First-principles data

Q: What does r²SCAN give for the magnesium-boron pair (Mg$_\text{Ga}$–B$_\text{Ga}$) in gallium(III) nitride (charge 0, C1 symmetry, local vibrational mode: the 8th highest of 9, in a phonon gap)?
A: The share of the mode's kinetic energy (on an N 1.55 Å from the defect's B) is 0.28, the share of the mode's kinetic energy (on the defect's B) is 0.25, the share of the mode's kinetic energy (on an N 1.53 Å from the defect's B) is 0.13, the share of the mode's kinetic energy (on an N 1.49 Å from the defect's B) is 0.11, the share of the mode's kinetic energy (on a nearby Mg) is 0.03 and the angle of the motion from the c axis (for the defect's B) is 60 degrees.

Q: What does r²SCAN give for the hydrogen-silicon pair (H$_\text{i}$–Si$_\text{In}$) in indium(III) phosphide (charge 0, C3v symmetry, local vibrational mode: the 5th highest of 7, mostly of atoms other than the defect's H and Si, 2-fold degenerate, in a phonon gap)?
A: The share of the mode's kinetic energy (on a P 2.31 Å from the defect's Si, the highest in share of 3 such) is 0.25, the share of the mode's kinetic energy (on a P 2.31 Å from the defect's Si, the 2nd highest in share of 3 such) is 0.21, the share of the mode's kinetic energy (on a P 2.31 Å from the defect's Si, the 3rd highest in share of 3 such) is 0.12 and the share of the mode's kinetic energy (on a nearby P) is 0.09.